{"formula": "WSn2PtTe8", "sg": "P3m1, no. 156", "xc": "rev-vdW-DF2", "theoretical electronic band gap [eV]": 0.00}
{"formula": "Rb2TeBr2Cl2I2", "sg": "C2/m, no. 12", "case": "uniaxial [010] strain of -1.5%", "xc": "MN12-SX", "theoretical electronic band gap [eV]": 2.42}
{"formula": "LaCuAl4Ge2", "sg": "R-3m, no. 166", "xc": "HSE06", "theoretical electronic band gap [eV]": 0.00}
{"formula": "Ba3ZrTi2O9", "sg": "P-3m1", "xc": "GW (G0W0 from HSE06)", "theoretical electronic band gap [eV]": 4.03}
{"formula": "Nb3Ru6Ti2Al", "sg": "Immm, no. 71", "xc": "HSE03", "theoretical electronic band gap [eV]": 0.00}
{"formula": "Fe5Ga", "sg": "P-3m1, no. 164", "xc": "r2SCAN", "theoretical electronic band gap [eV]": 0.00}
{"formula": "MgPbP2", "sg": "I-42d, no. 122", "case": "uniaxial [001] strain of +2.4%", "xc": "HSE06", "theoretical electronic band gap [eV]": 1.08}
{"formula": "MnFe8Ni3", "sg": "Pmmm", "case": "at 5 GPa", "xc": "HSE03", "theoretical electronic band gap [eV]": 0.00}
{"formula": "C6H17SbN2O5", "sg": "P-1, no. 2", "xc": "HSE06+D3", "theoretical electronic band gap [eV]": 4.22}
{"formula": "Ti4PtNiAl6", "sg": "Imm2", "xc": "HSE06", "theoretical electronic band gap [eV]": 0.00}
{"formula": "Ag4Sn2BiSb", "sg": "F222, no. 22", "xc": "PBEsol", "theoretical electronic band gap [eV]": 0.00}
{"formula": "RuNiCo4", "sg": "C2/m, no. 12", "case": "fixed RuIrCo4 cell", "xc": "HSE03", "theoretical electronic band gap [eV]": 0.00}
{"formula": "VMo5", "sg": "Cmmm, no. 65", "xc": "WC", "theoretical electronic band gap [eV]": 0.00}
{"formula": "α-PbO", "sg": "P4/nmm, no. 129", "measured": "band gap 1.9 eV (litharge (α, tetragonal))", "xc": "TASK", "theoretical electronic band gap [eV]": 2.41}
{"formula": "CaCu2O3", "sg": "Pmmn, no. 59", "case": "+0.5% biaxial strain parallel to (001)", "xc": "r2SCAN+D3(BJ)-ATM", "theoretical electronic band gap [eV]": 0.00}
{"formula": "ScSbSe3", "case": "2D sheet, +1.6% in-plane biaxial strain", "xc": "r2SCAN", "theoretical electronic band gap [eV]": 1.32}
{"formula": "Yb4As2O", "sg": "I4/mmm, no. 139", "xc": "HSE06", "remark": "4f levels left out", "theoretical electronic band gap [eV]": 1.60}
{"formula": "Pd4Sn2BiSb", "sg": "F222, no. 22", "xc": "HSE06", "theoretical electronic band gap [eV]": 0.00}
{"formula": "Mo3SSe5", "sg": "Cm, no. 8", "case": "-1.5% biaxial strain parallel to (001)", "xc": "GFN1-xTB (tight binding)", "theoretical electronic band gap [eV]": 1.39}
{"formula": "YGaI2Cl2", "sg": "P-1, no. 2", "case": "-2% biaxial strain parallel to (001)", "xc": "rVV10", "theoretical electronic band gap [eV]": 1.62}
{"formula": "Cu2CrSe4", "sg": "I-42m", "case": "+2% uniaxial strain along [001], other dimensions held", "xc": "r2SCANh", "theoretical electronic band gap [eV]": 0.77}
{"formula": "Hf2N", "sg": "P42/mnm", "xc": "N12-SX", "theoretical electronic band gap [eV]": 0.00}
{"formula": "Ga2O3", "sg": "Pnma, no. 62", "measured": "Ga2O3 (β, C2/m): band gap 4.7 eV", "xc": "r2SCAN+D3(BJ)", "theoretical electronic band gap [eV]": 2.08}
{"formula": "Cs2InBr4Cl", "sg": "I4mm, no. 107", "xc": "LDA", "theoretical electronic band gap [eV]": 2.38}
{"formula": "Pb2CdTe3", "sg": "I4/mmm", "case": "on the lattice of Hg2CdTe3", "xc": "PBEsol", "theoretical electronic band gap [eV]": 0.00}
{"formula": "La3In2Ga", "sg": "P-3m1, no. 164", "case": "biaxially strained by +1.6% in the (11-20) plane, cell otherwise fixed", "xc": "HISS+SOC", "theoretical electronic band gap [eV]": 0.00}
{"formula": "C4H5NO3", "sg": "P212121", "case": "at 1 GPa", "xc": "r2SCANh", "theoretical electronic band gap [eV]": 5.50}
{"formula": "Hf2CoCu3Al2", "sg": "P3m1, no. 156", "case": "uniaxial [11-20] strain of +1.6%", "xc": "HSE06", "theoretical electronic band gap [eV]": 0.00}
{"formula": "Y3ScPt4Ag4", "sg": "Cm, no. 8", "xc": "HSE06", "theoretical electronic band gap [eV]": 0.00}
{"formula": "LuGa2Al4P7", "sg": "Imm2", "xc": "PBEsol", "theoretical electronic band gap [eV]": 0.92}
{"formula": "Rb2NaCoH6", "sg": "P-3m1, no. 164", "case": "sheared by +1.2% between the [0001] and [1-100] axes", "xc": "DD-r2SCANH", "theoretical electronic band gap [eV]": 6.14}
{"formula": "L21 MnFe2Si", "case": "+1.5% biaxial strain parallel to (001)", "xc": "HSE06", "theoretical electronic band gap [eV]": 0.00}